Compound  Space group  Theory  Remark  Lowest optical phonon at the zone centre (negative if imaginary) [cm⁻¹]
Au5 Ge1 Zn4  P4/mmm  PBEsol  -  31.70
Se1 Ti3  Cmcm  MACE-MPA-0 (machine-learned potential)  -  92.63
Mg1 N5 Ti4  Immm  PBEsol  -  166.0
Ni2 Si3 Ti1  I4/mmm  PET-OMat-S (machine-learned potential)  -  93.74
Al2 Mo1 Ti3  P3̄m1  PBEsol  -  141.1
Co1 Cu3 Ni1  I4mm  EAM (force field)  -  108.0
iron(III) vanadate-IV  -  PET-OMat-S (machine-learned potential)  not the ground state  126.2
Ga2 Mo1 Nb2  P4/mbm  SevenNet-0 (machine-learned potential)  -  38.44
Cs1 Li2 Sb1  Pmmn  PET-MAD-S 1.6 (machine-learned potential)  -  38.21
VAl5  P6322  MACE-MPA-0 (machine-learned potential)  -  127.3
Pd1 Sb1 Sr1  I4₁md  SevenNet-l3i5 (machine-learned potential)  -  44.94
Mg2Ir2Si  P4/mbm  MACE-MPA-0 (machine-learned potential)  -  -32.81
Ca1 Mn1 P2 Rh1  I4̄m2  PBEsol  -  182.6
C2 Ga1 Ta4 Zn1  P6̄m2  PBEsol  -  57.31
I1 Te1 V1  P2₁/m  PET-OMat-S+D3(BJ) (machine-learned potential)  -  86.56
LiTlZnSe2  C2/m  MACE-MPA-0 (machine-learned potential)  -  24.42
Lu2Si2O7  P21/c  PBEsol  -  54.61
Sc3Sb2Te  C2/m  PBEsol  doubtful: it relaxed to a cell whose proportions differ from the given one's by over 8%  59.88
Ga1 Pd2 Sr1  P6₃/mmc  PBEsol  -  39.63
Fe5 Ni7  C2/m  EAM (force field)  -  138.7
Sc3PtGa2Al3  P-62m  PBEsol  -  115.8
MnNb2S6  C2/m  rVV10  not the ground state  77.46
ordered Cd₀.₈Hg₀.₂Se₀.₂Te₀.₈  Cm  PBEsol  -  22.71
Au1 Ca1 Pt1 Sr1  F4̄3m  PBEsol  -  51.09
Br1 Cs2 N3  P4/mbm  PBEsol  -  40.06
Al1 N4 Nb1 W2  P3m1  PET-OMat-S (machine-learned potential)  -  42.09
ordered InP₀.₂As₀.₄Sb₀.₄  I4̄m2  PBEsol  -  28.83
SrBeSbH  P3m1  PBEsol  -  125.8
Sc1 Sn1 Te1  P4/nmm  LDA  -  41.31
Ta1 W5  C2/m  PBEsol  -  135.8
Au1 Nb2 Ta3  P4/mmm  PET-OMAD-S (machine-learned potential)  -  63.34
Ta4Mo3  C2/m  EAM (force field)  -  86.08